Simulation summary

formula	symmetry	system	method	remark	result
VOBr2	Immm, no. 71	AFM, alternating (001) planes	rev-vdW-DF2	-	density of states within about 0.4 eV of the Fermi energy 0.362 states/eV per atom; maximum local spin moment 1.065 μB; energy relative to the ferromagnetically initialized configuration 2.28 meV per V atom
Sr2PtNiO6	R-3, no. 148	-1.5% isotropic strain within the (11-20) plane	SevenNet-l3i5 (machine-learned potential)	-	energy difference ΔE with respect to the unstrained lattice 2.617 meV atom⁻¹; direction-averaged in-plane stress σip (positive for tension) -2.247 GPa
Nb2MoRu4Ag	P4/mmm, no. 123	-3% isotropic strain within the (001) plane	LDA (VWN)	-	density of states within about 0.2 eV of the Fermi energy 0.834 states/eV per atom
CaCdAs	C2/m, no. 12	-	HSE06	-	computed minimum vertical band gap 1.740 eV; Voigt–Reuss–Hill shear modulus 26.08 GPa; Hill Young's modulus EH 66.17 GPa; Poisson's ratio (Hill) 0.269; polycrystalline longitudinal elastic wave velocity vl 4.125 km s⁻¹; transverse wave speed cT in a polycrystalline solid 2.321 km s⁻¹
Co3RuNi4	P4/mmm, no. 123	-	r2SCAN	-	computed VBM–CBM gap 0.00 eV
IrRh3Al12	Imm2	-	r2SCAN	-	enthalpy of formation -0.72 eV per atom
1T-VTe2	P-3m1, no. 164	under uniaxial strain of +1% in the [0001] direction	LDA	-	magnetic moment per atom 0.16 μB/atom
Al4NAs3	Pmm2, no. 25	-	PBEsol	-	volume 19.0 Å^3/atom
CaV2S4	Pnma, no. 62	-	r2SCAN	-	enthalpy of formation -1.54 eV per atom
Ti4Se3Te5	-	sheet	r²SCAN+rVV10	doubtful	work function Φ 5.05 eV
LiHfIrSi	F-43m, no. 216	-	PBEsol	-	computed VBM–CBM gap 1.69 eV
Mn6CN2	P-31m, no. 162	at p = 15 GPa	SOGGA	-	density of states within about 0.2 eV of the Fermi energy 1.005 states/eV per atom; near-EF spin polarization 16.85 %; maximum local spin moment 1.555 μB
MnPdCo3Ni3	Amm2, no. 38	-	PET-OMat-S (machine-learned potential)	-	Voigt–Reuss–Hill shear modulus 74.86 GPa; Hill Young's modulus EH 196.2 GPa; Poisson's ratio (Hill) 0.311; polycrystalline longitudinal elastic wave velocity vl 5.466 km s⁻¹; transverse wave speed cT in a polycrystalline solid 2.865 km s⁻¹; Debye temperature ΘD from the average sound velocity 420.2 K
MnTe	F-43m, no. 216	-0.75% isotropic strain within the (111) plane	LDA	-	magnetic moment per atom 2.24 μB/atom
Sc2OsAu	P4/mmm, no. 123	-	RPA@r²SCAN	-	enthalpy of formation -0.65 eV per atom
TiNbN2	P4/mmm, no. 123	+1.6% isotropic strain within the (001) plane	r2SCAN	doubtful	energy difference ΔE with respect to the unstrained lattice 10.37 meV atom⁻¹